Simulation summary

formula, symmetry, case, functional, remark, result
the reaction ScI* → Sc* + I* on Al/Sc-terminated Al3Sc(111) precovered with 13.8 Al per nm², -, 1.16 nm² cell, rev-vdW-DF2, this method puts whole depositions too far uphill, ΔE_r (each adsorbed species calculated separately) 1.05 eV
elementary step Si3H8* → SiH3SiHSiH3* + H* at the Co/Si-terminated (100) surface of CoSi, -, -, harmonic transition-state theory on r²SCAN+rVV10//rev-vdW-DF2, the same calculation in rev-vdW-DF2 missed its lab check on barriers; it probably has a faster way to split; no saddle was found on the path; the slab's lower magnetic state isn't used, "log10 of the site-normalized backward rate constant in s⁻¹ at unit coverages, 300 °C 7.4; log10 of the reactive sticking probability at 300 °C 0.0"
"Si(111), each top Si atom capped by one H, after adsorption of 3.5 HCl nm⁻²", -, A = 1.15 nm² per surface cell, r²SCAN+rVV10, "a rebuilt layer, which a real surface needn't reach", "Q_Bader (mean) of added H bound to 1 Si -0.67 e; r(H-Si), average bond length for added H atoms bonded to 1 Si 1.485 angstrom"
elementary step SiH3OH* + * → SiH2OH* + H* on Mo(111), -, -, optB88-vdW//rev-vdW-DF2, the same calculation in rev-vdW-DF2 missed its lab check; it probably has a faster way to split, "forward barrier E_a,fwd, referenced to the adsorbed reactant 0.01 eV; TS energy vs. gas-phase reactant -1.74 eV"
wurtzite GaN with 16.7% Gd on the cation sublattice, -, "(0001) film, -2% biaxial strain, one Ga40Gd8N48 SQS, single-domain", LDA, the same calculation in r2SCAN+rVV10 missed its lab check, "piezoelectric modulus d33,f of a laterally clamped film along the surface normal 2.47 pm/V"
gas-phase ion-pair formation e⁻ + HfMeCl → HfCl⁺ + CH3⁻ + e⁻, -, -, r²SCAN-D4//ωB97X-D3(BJ), not checked against measurements, thermodynamic threshold (T = 0 K) 10.05 eV
AlClI3 adsorbed on Al/Co-terminated CoAl(110), -, -, optB88-vdW//rev-vdW-DF2, "the same calculation in rev-vdW-DF2 missed its lab check; some starts fell apart, so it may be short-lived", "formation energy relative to Al(s), HCl(g), HI(g) and H2(g) -6.95 eV"
gas-phase dissociation RhCp → Rh + Cp, -, -, PBE0-D3(BJ)//ωB97X-D3(BJ), not checked against measurements; a ground state's spin is unsure; an atom's spin-orbit lowering may be too small, bond dissociation energy (BDE) at 0 K 3.08 eV
α-cristobalite SiO2(101) with 4.9 single silanols per nm², -, "surface O atom (bonded to H and Si, and to Hf of the adsorbate; level with the adsorbate-free surface's top heavy atom) beside the adsorbed product of the step O-HfI3* + H2S → O-HfI2(SH)* + HI (earlier: HfI4 binds at O-H and loses I as HI), coverage 0.61 per nm²", r²SCAN+rVV10, the product may have lower forms, bond distance R(O–H) 0.97 angstrom; bond distance R(O–Si) 1.68 angstrom; O–Hf(ads) bond length 2.35 angstrom
reaction Rh(Me-amd)(CO)* → Rh(Me-amd)* + CO* on Al/Rh-terminated RhAl(110), -, "Me-amd: N,N'-dimethylacetamidinate", rev-vdW-DF2, -, d(Rh–C) at the transition state for the bond being cleaved 2.63 angstrom; magnitude of the TS imaginary frequency with the slab atoms held fixed 121 1/cm; net adsorbate charge at the transition state from Bader analysis -1.66 e; ZPE(TS) − ZPE(reactant state) -0.05 eV
gaseous MoO2(SiBrF2)Br, -, -, ωB97X-D3(BJ), "a species has a lower, rearranged form", permanent dipole moment 1.84 D
Ta/W(110) (single adatom), -, -, PBEsol, the same calculation in r2SCAN+rVV10 missed its lab check on metal adatoms, E_b of the adatom relative to the free atom (negative = bound) -8.028 eV
Mo8P5, Pm, -, rev-vdW-DF2, not checked against measurements, "ΔG_f(200 °C) in the harmonic approximation, relative to solid Mo and black P -0.491 eV atom⁻¹; ΔG_f(300 °C) in the harmonic approximation, relative to solid Mo and black P -0.489 eV atom⁻¹; ΔG_f(400 °C) in the harmonic approximation, relative to solid Mo and black P -0.487 eV atom⁻¹"
reaction Rh(CH2CHCHCH2)(Cp)* + O* → Rh(Cp)* + CH2CHCHCH2O* on Rh(211), -, -, harmonic transition-state theory on rev-vdW-DF2, "this method missed its lab check on barriers; the path may rise further; a much lower path may exist; only an estimate, as no saddle converged", "log10 of the forward reaction rate per site in s⁻¹ at unit coverages and 200 °C -7.4; log10 of the forward reaction rate per site in s⁻¹ at unit coverages and 300 °C -3.9; log10 of the forward reaction rate per site in s⁻¹ at unit coverages and 400 °C -1.5; log10 of the site-normalized backward rate constant in s⁻¹ at unit coverages, 300 °C -7.6"
displacement of 2 H2O from [Ca(H2O)9]²⁺(aq) by HPO4²⁻(aq) to form [Ca(HPO4)(H2O)7](aq), -, "ligand, in any protonation state: phosphate", PBE0-D3(BJ)/SMD//B3LYP-D4 with no outer waters, the same calculation in ωB97M-V/SMD missed its lab check; the method's mean absolute error on like measurements is 8.8 log units, log10 K_assoc at T = 25 °C 13.3
breakdown of Al(CH3)2Cl2 already adsorbed on Al/Ni-terminated NiAl(110) into Al(CH3)Cl2* and CH3*, -, -, rev-vdW-DF2, "this method missed its lab check; an earlier saddle may be higher; only an estimate, as no saddle converged", "forward barrier E_a,fwd, referenced to the adsorbed reactant 0.91 eV"
amorphous 3:1:1 indium-gallium-zinc oxide, -, "In atom (bonded to 5 O; to 6 O without the defect; 2.33 Å from the defect) at an O vacancy (charge +2; the missing O was bonded to 3 In; nearest metals In at 2.1 Å, In at 2.2 Å, In at 2.3 Å, In at 3.2 Å and In at 3.3 Å)", r2SCAN, "such values missed their lab check, which had only other elements; a learned potential made the glass", C_Q(¹¹⁵In) -243 MHz; quadrupolar asymmetry 0.33
"Zn-doped puckered GeS monolayer, Zn on the Ge sublattice, free-standing", -, -, HSE06, "such sites, shapes and spins missed their lab check", "total spin magnetisation (q = 0) 0.0 μB; Zn–S bond length to the nearest neighbor (q = 0) 2.25 angstrom; Zn Bader charge, charge state 0 0.94 e; total spin magnetisation (q = -1) 1 μB; Zn–S bond length to the nearest neighbor (q = -1) 2.25 angstrom; Zn Bader charge, charge state -1 0.85 e"
hydrogenated amorphous silicon carbide (SiC:H) with 42% H (modelled as Si40C44H60), -, "reaction Si-H + NH3 → Si-NH2 + H2 of one molecule with one Si-H bond, at one 1.48 Å bond picked as typical, with the attacked Si bonded to 1 H, 1 C and 2 Si, and the leaving H to 1 Si, with the molecule beside it, before it reacts", r²SCAN+rVV10, the glass is a bond-switching model, atoms-in-molecules (AIM) charge on the Si undergoing attack 1.10 e; net atomic charge of the leaving H from Bader analysis -0.66 e; partial charge (Bader) on the molecule's N -1.19 e; transferred-H Bader charge 0.39 e
the aqueous equilibrium [Ti(OH)4(H2O)2] + C2H8O7P2 ⇌ [TiO(C2H6O7P2)(H2O)3] + 2 H2O, -, "ligand, in any protonation state: 1-hydroxyethane-1,1-diphosphonate", PBE0-D3(BJ)/SMD//B3LYP-D4 with no outer waters, "not checked against measurements, and ωB97M-V/SMD's mean absolute error on binding constants is 8.1 log units", log K_eq at 25 °C 17.8
β-Si3N4(0001) bearing 6.0 NH2 groups and 6.0 NH groups per nm², -, "reaction N-H* + Ti(OiPr)4 → N-Ti(OiPr)3* + iPrOH (first ligand exchange), lateral cell area of 1.50 nm²", HSE06-D3(BJ)//r²SCAN+rVV10, r2SCAN+rVV10 missed its lab check on barriers, "transition-state energy relative to the adsorbed state 0.78 eV; ΔE‡ measured from the infinitely separated reactants -0.29 eV; energy barrier of the reverse surface reaction, from adsorbed products 0.27 eV; effective energy barrier including the desorption step (largest climb from any state to any later state) 0.92 eV"
180° domain boundary on (21-30) in wurtzite CuI, -, "IDB* wall with one kink per 2.5 unit cells, moving by kink propagation, -3% biaxial strain in the basal plane", HSE06 on r²SCAN+rVV10 geometries, not checked against measurements; a lower form on the path isn't counted, domain wall formation energy per unit area 67.8 mJ/m²
asymmetric 60° grain boundary (3 1 -12)/(0 0 1) in D023 Al3Zr, -, -, RPBE, not checked against measurements, specific grain boundary energy 1 J/m^2
InGaZnO4, P2/m, "Hf on In's site next to interstitial O, Ga and Zn ordered in rows, charge +2, spin 1/2, on the In site with 6 O at a mean 2.19 Å, about Cs symmetry, nucleus: O with 1 O at 1.32 Å and 2 In at 2.26 to 2.27 Å, part of the defect, 1.32 Å from the atom with the most spin", DD-PBE0 on HSE06 geometries, -, ¹⁷O A_iso -31.2 MHz; A_dip(¹⁷O) (A∥ = A_iso + 2A_dip) -70.2 MHz; ¹⁷O nuclear quadrupole coupling e²Qq/h 15.4 MHz; Voronoi atomic spin population ρ 0.385 electrons
glassy TiO2, -, "reaction Ti-O + HF → Ti-F + H-O of one molecule with one Ti-O bond, a single typical 1.95 Å bond between the attacked Ti (bound to 6 O) and the leaving O (bound to 3 Ti, angles to the bond 107° and 135°)", r²SCAN+rVV10, this method missed its lab check on reaction energies; a learned potential made the glass; other bonds change too; the search is unsure in glasses with a metal; the molecule splits at another bond first; the attacked bond doesn't fully break, "Δ_rE relative to the infinitely separated molecule and glass, negative if exoergic 0.01 eV"
Ru(0001) (clean surface), -, "O atom (in C2H3O; bonded to C, and to Ru of the surface) of reacted MeCHO (split into C2H3O (on Ru) and H (on Ru)), adsorbed at an areal density of 0.99/nm²", r²SCAN+rVV10, other products may be lower, bond distance R(O–C) 1.26 angstrom; interatomic distance of the O-Ru bond (adsorbate to substrate) 2.12 angstrom; height relative to the topmost heavy atom of the surface before adsorption 2.0 angstrom
isolated neutral Se–Rb diatomic system, -, "lowest state found, φ defined by V(r) = (Z_1Z_2e²/4πε_0r)φ(r)", scalar-relativistic r²SCAN, not checked against measurements, screening function φ(0.7 Å) 0.0243; screening function φ(0.8 Å) 0.0169; screening function φ(0.9 Å) 0.0123; screening function φ(1 Å) 0.00909; screening function φ(1.1 Å) 0.00674; screening function φ(1.2 Å) 0.00495
the gas-phase dissociation AlCl(OH)2 → Al(OH)2 + Cl, -, -, CCSD(T)//ωB97X-D3(BJ), not checked against measurements, bond dissociation energy (BDE) at 0 K 5.11 eV
"bare NiSi(010), in the setting Pnma, whose b is the shortest axis", -, "surface Ni atom (bonded to 4 Si, and to C of the adsorbate; 0.3 Å above the adsorbate-free surface's top heavy atom; one of 2 alike) beside intact adsorbed W(CO)6, coverage 0.89 per nm²", r²SCAN ΔSCF on r²SCAN+rVV10 geometries, "its lab check passed, but had no case like this; the thin slab distorts; the surface is metastable, as it has a lower form; its calibration, in a metal, may not carry over; a bond of the surface opens", Fermi-referenced Ni 2p3/2 XPS binding energy calibrated to a single measured peak 853.38 eV
amorphous GeO2, -, "reaction Ge-O + HF → Ge-F + H-O of one molecule with one Ge-O bond, at one 1.73 Å bond picked for a low transition state, with the attacked Ge bonded to 4 O, and the leaving O to 2 Ge at an angle of 130° to the bond", r²SCAN+rVV10, "barely checked against measurements; a learned potential made the glass; other bonds change too; probably about 0.2 eV too low, to judge by coupled cluster on molecules; the attacked bond doesn't fully break", energy of the transition state with respect to the separated reactants (free molecule and glass) -0.28 eV; E_a (from the molecule's lowest state next to the bond) 0.41 eV
O dangling bond (backed by two Al) near the interface of amorphous Al2O3 on monolayer MoS2, -, "d_int = 1.2 Å (in a-Al2O3, from interface #1)", r²SCAN+rVV10, one site in one model; shallow levels aren't counted, most stable charge state for E_F at the valence band maximum of monolayer MoS2 0.00 e; stable charge state with the Fermi level at the conduction band minimum of monolayer MoS2 -1 e
polar orthorhombic (Pca21) ZrO2 with Sc on 6.25% of the cation sites and compensating vacancies on 1.56% of the O sites, -, "(111) film at +1% biaxial strain, one quasi-random Zr30Sc2O63 cell", r2SCAN, not checked against measurements, "mean static relative permittivity at constant strain 27.1; clamped out-of-plane dielectric constant of the film (static) 26.1; ⟨ε_∞⟩ 4.97; static k value along the long a-axis at fixed strain 22.1; static relative permittivity ε_r along the b axis at constant strain 28.7; static dielectric tensor component ε_33 at fixed strain, with 3 along the polar axis c 30.6"